formula  symmetry  case  theory  remark  result
Na2MnSnSe4  I-4, #82  neutral V_Sn defect, 32-atom cell  r²SCAN+rVV10  -  net magnetic moment of the simulation cell (spin only) 0.000 μB; maximum local spin moment 3.863 μB
chalcopyrite-type CuPN2  -  Sc_Cu defect, 1 in 8  SCAN+rVV10  doubtful: the moment doesn't fit the electron count, so bands are partly filled on this k-mesh  net magnetic moment of the simulation cell (spin only) 1.678 μB; maximum local spin moment 0.647 μB
zinc blende AlN  -  Co_Al defect, 6.25% Co  BEEF-vdW  -  net magnetic moment of the simulation cell (spin only) 4 μB; maximum local spin moment 2.642 μB
Mg2GeO4  Fd-3m, #227  Cu_Ge defect, 1 in 8  BEEF-vdW  -  net magnetic moment of the simulation cell (spin only) 3 μB; maximum local spin moment 0.993 μB
La4LuScO9  Cm  N substituting for O (site 1 of 9), 1 in 18  DFT (PBEsol)  -  net magnetic moment of the simulation cell (spin only) 1 μB; maximum local spin moment 0.701 μB
Zn3Al2Zr3N8  Cm, #8  neutral V_Zr defect (site 2 of 2), 32-atom cell  r2SCAN meta-GGA  -  net magnetic moment of the simulation cell (spin only) 4 μB; maximum local spin moment 0.906 μB
HfAt4  P-1, #2  vanadium at the hafnium position, 1 in 6  HISS  -  net magnetic moment of the simulation cell (spin only) 1 μB; maximum local spin moment 2.171 μB
Rb3KZn2Ge2  Pm  neutral H interstitial, 32-atom cell  vdW-DF2  doubtful  net magnetic moment of the simulation cell (spin only) 0.236 μB; maximum local spin moment 0.009 μB
GaAl5As5Sb  P3m1, #156  neutral As_Al defect (site 1 of 5), 48-atom cell  vdW-DF-cx  -  net magnetic moment of the simulation cell (spin only) 0.000 μB; maximum local spin moment 0.000 μB
BaO6Cl2  Fdd2, #43  S_Cl defect, 1 in 8  r²SCAN+D3(BJ)  -  net magnetic moment of the simulation cell (spin only) 1 μB; maximum local spin moment 0.149 μB
Cd2Zn5S5Te2  R3m  N substituting for S (site 1 of 5), 1 in 15  r2SCAN meta-GGA  doubtful: the moment doesn't fit the electron count, so bands are partly filled on this k-mesh  net magnetic moment of the simulation cell (spin only) 0.539 μB; maximum local spin moment 0.053 μB
BaBOF3  P21/c, #14  S_F defect (site 1 of 3), 1 in 24  r2SCAN meta-GGA  doubtful: the cell isn't fully relaxed  net magnetic moment of the simulation cell (spin only) 1 μB; maximum local spin moment 0.451 μB
chalcopyrite AgInTe2  -  Re_Ag defect, 1 in 10  r2SCAN meta-GGA  doubtful: the moment doesn't fit the electron count, so bands are partly filled on this k-mesh  net magnetic moment of the simulation cell (spin only) 1.75 μB; maximum local spin moment 0.877 μB
ordered Mg0.25Zn0.75O  P21/m, #11  N_O defect (next to 3 Mg and 3 Zn), 1 in 16  mBJ  -  net magnetic moment of the simulation cell (spin only) 1 μB; maximum local spin moment 0.516 μB
wurtzite-derived Mg2PN3  -  Cd_P defect, 25% Cd  PBEsol+SOC  -  net magnetic moment of the simulation cell (spin only) 2.997 μB; maximum local spin moment 0.531 μB; largest orbital moment magnitude on any atom 0.006 μB
ordered Cd0.25Hg0.75Se0.75Te0.25  R3m, #160  As_Te defect, 1 in 4  DFT-LDA  doubtful  net magnetic moment of the simulation cell (spin only) 0.001 μB; maximum local spin moment 0.000 μB
Li3UO4  I4/mmm, #139  neutral V_U defect, 40-atom cell  PBEsol+SOC  -  net magnetic moment of the simulation cell (spin only) 0.987 μB; maximum local spin moment 0.324 μB; largest orbital moment magnitude on any atom 0.002 μB
GeSe2  C2/m, #12  I_Se defect, 1 in 24  r²SCAN+D3(BJ)  doubtful: the moment doesn't fit the electron count, so bands are partly filled on this k-mesh  net magnetic moment of the simulation cell (spin only) 0.750 μB; maximum local spin moment 0.086 μB
PbFe2P4O14  P-1, #2  neutral V_O defect (site 5 of 7), 42-atom cell  DFT-LDA  not the ground state  net magnetic moment of the simulation cell (spin only) 20 μB; maximum local spin moment 4.199 μB
Ba3Cr2S6  R-3c, #167  neutral V_Cr defect (site 2 of 2), 44-atom cell  DFT (PBEsol)  not the ground state  net magnetic moment of the simulation cell (spin only) 18 μB; maximum local spin moment 2.615 μB
Fe5Al2Si  Fmmm, #69  neutral Si_Fe defect (14-fold site), 32-atom cell  DFT (PBEsol)  doubtful: the cell, or its vacuum, may be too small for this result  net magnetic moment of the simulation cell (spin only) 0.099 μB; spin polarisation of the electronic states near the Fermi level 0.34 %
KLiSO4  P63, #173  Cl_O defect (2-fold site), 1 in 24  optB86b-vdW  -  net magnetic moment of the simulation cell (spin only) 1 μB; maximum local spin moment 0.256 μB
perovskite CsCaH3  Pm-3m, #221  neutral V_Ca defect, 40-atom cell  rVV10  -  net magnetic moment of the simulation cell (spin only) 2 μB; maximum local spin moment 0.115 μB
FrCuCl3  C2/c, #15  Br_Cl defect (5-fold site), 1 in 18  SOGGA  -  net magnetic moment of the simulation cell (spin only) 5.999 μB; maximum local spin moment 0.503 μB
chalcopyrite CdGeP2  -  Sn_P defect, 1 in 16  GAM  doubtful  net magnetic moment of the simulation cell (spin only) 0.108 μB; maximum local spin moment 0.029 μB
ordered Hg0.25Zn0.75S0.75Te0.25  Cm, #8  neutral V_Hg defect, 32-atom cell  r²SCAN+D3(BJ)  doubtful: the moment doesn't fit the electron count, so bands are partly filled on this k-mesh  net magnetic moment of the simulation cell (spin only) 0.667 μB; maximum local spin moment 0.119 μB
Cr2S3Se  P3m1  neutral Se-on-Cr antisite (next to 3 S and 3 Se), 24-atom cell  SCAN+rVV10  doubtful: the cells may be in different spin or electronic states, so their differences needn't come from the stated change  net magnetic moment of the simulation cell (spin only) 12 μB
KNa2ScBr6  R3, #146  neutral V_Br defect (next to 1 Sc), 40-atom cell  DFT-LDA  -  net magnetic moment of the simulation cell (spin only) 0.999 μB; maximum local spin moment 0.310 μB
Ga5AlN6  Pm, #6  neutral V_Ga defect (site 5 of 5), 24-atom cell  DFT (PBEsol)  -  net magnetic moment of the simulation cell (spin only) 1 μB; maximum local spin moment 0.501 μB
delafossite ScCuO2  R-3m, #166  Sr_Sc defect, 1 in 7  r²SCAN+D3(BJ)  -  net magnetic moment of the simulation cell (spin only) 1 μB; maximum local spin moment 0.136 μB
SnPt2O6  -  neutral V_Pt defect in a sheet, 27-atom cell  DFT (PBEsol)  -  net magnetic moment of the simulation cell (spin only) 0.000 μB; maximum local spin moment 0.348 μB
ordered In0.625Ga0.375As  P3m1, #156  neutral V_As defect (next to 4 In), 32-atom cell  DFT-LDA  doubtful  net magnetic moment of the simulation cell (spin only) 0.000 μB; maximum local spin moment 0.000 μB